Calculated properties

Crystal & Space group & Method & Remark & Result \\
\hline
tetragonal Ag2ScGe & P4/mmm, No. 123 & PBEsol & doubtful & mean Fermi velocity 4.971 10⁵ m/s \\
Li7TaO6 & R3 & MACE-MPA-0+D3(BJ) (machine-learned potential) & - & formation energy -2.40 eV/atom \\
tetragonal ZrTiGe2Sb2 & P4mm, No. 99 & optB86b-vdW & - & volume 20.1 Å³/atom \\
monoclinic Rb2Be2BrCl5 & Cm, No. 8 & PBEsol & - & volume 27.8 Å³/atom \\
trigonal MgCd5Te6 & P3m1, No. 156 & DD-r²SCANH & - & theoretical smallest direct gap 2.116 eV \\
Rb3K2AgBiSb & R3m & PBEsol & - & bulk modulus 15 GPa \\
orthorhombic In5PAs2Sb2 & Imm2, No. 44 & SOGGA & - & volume 29.7 Å³/atom \\
TiP-type molybdenum monocarbide & - & SCAN+rVV10 & - & density of states within about 0.2 eV of the Fermi level 0.323 states/eV per atom \\
cubic Al8P7As & F-43m, No. 216 & PET-MAD-S 1.6+D3(BJ) (machine-learned potential) & - & Vickers hardness (empirical estimate) 7.097 GPa; longitudinal speed of sound in a polycrystal 7.467 km/s; transverse speed of sound in a polycrystal 4.278 km/s; elastic Debye temperature 516.9 K \\
GaAlBP3 & C2221 & DD-RSH-CAM & - & theoretical smallest direct gap 2.150 eV \\
orthorhombic W3MoC4 & Cmm2, No. 35 & PBEsol & - & elastic Debye temperature 683.9 K \\
tetragonal YZnIn5 & P4/mmm, No. 123 & HSE06 & - & density of states within about 0.2 eV of the Fermi level 0.329 states/eV per atom \\